Simulation summary

[r2SCAN+rVV10] C2 Ce1 Cs1 O6 (space group C2/c, No. 15): shear modulus = 22 GPa, Young's modulus = 58 GPa
[r2SCAN] ScGe (scandium monogermanide) (space group Cmcm, No. 63): shear modulus = 64 GPa, Young's modulus = 158 GPa
[r2SCAN] Ca2 Co1 N2 Ni1 (space group P4_2/mnm, No. 136): shear modulus = 57 GPa, Young's modulus = 147 GPa
[r2SCAN+D4] O18 S6 (space group R-3, No. 148): shear modulus = 7 GPa, Young's modulus = 17 GPa
[r2SCAN] TiVN2 (space group P2/c): shear modulus = 189 GPa, Young's modulus = 460 GPa
[r2SCAN+U] Co3 Cu3 O8 (space group C2/m, No. 12): shear modulus = 84.3 GPa, Young's modulus = 222 GPa
[PBEsol] HfCrAs (space group Pnma): shear modulus = 86 GPa, Young's modulus = 218 GPa
[r2SCAN] Ni1 Si1 Ti1 (space group P-62m, No. 189): shear modulus = 109 GPa, Young's modulus = 273 GPa
[r2SCAN] Nb1 Sn1 Ti1 V1 (space group P4/nmm, No. 129): shear modulus = 58 GPa, Young's modulus = 153 GPa
[r2SCAN] Ba1 Be4 P4 Sr1 (space group Cmmm, No. 65): shear modulus = 47 GPa, Young's modulus = 116 GPa
[r2SCAN+rVV10] As24 In27 S4 (space group R3, No. 146): shear modulus = 23 GPa, Young's modulus = 60 GPa
[r2SCAN] Na2Hg2O2(O2) (space group P-1): shear modulus = 15 GPa, Young's modulus = 41 GPa
[PBEsol] Al2 Mn6 Si2 Ti3 (space group R-3m, No. 166): shear modulus = 99 GPa, Young's modulus = 257 GPa
[r2SCAN+rVV10] Hg1 In1 Te2 (space group R-3m, No. 166): shear modulus = 23 GPa, Young's modulus = 61 GPa
[r2SCAN] Fe4 Ge2 Nb7 (space group C2/m, No. 12): shear modulus = 91 GPa, Young's modulus = 234 GPa
[r2SCAN+rVV10] Mg1 Na2 Sc2 Te5 (space group C2/m, No. 12): shear modulus = 25 GPa, Young's modulus = 63 GPa
[r2SCAN] GdVO4 (space group I41/amd): shear modulus = 49 GPa, Young's modulus = 130 GPa
[r2SCAN+U] NiFe2O4 (nickel ferrite) (space group Pmma, No. 51): shear modulus = 74 GPa, Young's modulus = 195 GPa [measured: NiFe2O4 (Fd-3m): Young's modulus = 180 GPa; NiFe2O4 (trevorite, Fd-3m): shear modulus = 71.3 GPa (ultrasonic)]
[r2SCAN+U] Fe4Ga2O9 (space group C2/m): shear modulus = 68 GPa, Young's modulus = 181 GPa
[r2SCAN] B1 Co1 Ni1 (space group Pnma, No. 62): shear modulus = 106.7 GPa, Young's modulus = 282 GPa
[r2SCAN] Mg2Sb2O7 (space group P-1): shear modulus = 84 GPa, Young's modulus = 212 GPa
[PBEsol] K1 Nb2 O9 Ru1 Sr2 (space group P2/m, No. 10): shear modulus = 99 GPa, Young's modulus = 253 GPa
[r2SCAN+rVV10] In8 P6 S3 (space group Imm2, No. 44): shear modulus = 26 GPa, Young's modulus = 66 GPa
[r2SCAN+U] LiCuZnMn3O8 (space group P213): shear modulus = 67 GPa, Young's modulus = 177 GPa
[r2SCAN] MnIrBe2 (space group Fm-3m): shear modulus = 116 GPa, Young's modulus = 289 GPa
[r2SCAN] Co6 Er2 Fe6 P7 (space group P-6, No. 174): shear modulus = 113 GPa, Young's modulus = 279 GPa
[r2SCAN+U] Al3 Cr1 O6 (space group P321, No. 150): shear modulus = 151 GPa, Young's modulus = 375 GPa
[r2SCAN+rVV10] Tl2SiF6 (thallium hexafluorosilicate) (space group Fm-3m, No. 225): shear modulus = 7 GPa, Young's modulus = 19 GPa
[r2SCAN+U] Cu3 Na3 O4 (space group C2/m, No. 12): shear modulus = 40 GPa, Young's modulus = 102 GPa
[r2SCAN+rVV10] Ge1 Si1 (space group Pmma, No. 51): shear modulus = 63 GPa, Young's modulus = 151 GPa
[r2SCAN] SrZrO3 (space group P63/mmc): shear modulus = 29 GPa, Young's modulus = 81 GPa [measured: SrZrO3 (perovskite, Pnma): Young's modulus = 170 GPa]
[r2SCAN] SrYMgZr2N5 (space group R3m): shear modulus = 112 GPa, Young's modulus = 275 GPa